CuLaSi [No. 194], relaxed using the r2SCAN functional by DFT-r2SCAN => average carrier speed at the Fermi level 4.45 ×10⁵ m/s
bare NiAl(110), reaction [C6H6N]* + Hf(NMe2)4 → NMe2* + [C6H6N]Hf(NMe2)3 (Hf(NMe2)4 = tetrakis(dimethylamido)hafnium) at a full inhibitor layer of aniline (bound by aniline → C6H6N* + ½ H2; 4.3 per nm²), less one molecule per cell,, 0.92 nm² cell, gas at 10 Pa by transition-state theory on optB88-vdW//r2SCAN+rVV10 (remark: not checked against measurements; crowded by its periodic images; from a constrained structure, not a true saddle; with estimated vibrations) => log10 of the first-order rate constant for reaction of the adsorbed species, in s⁻¹, at 250 °C -9.0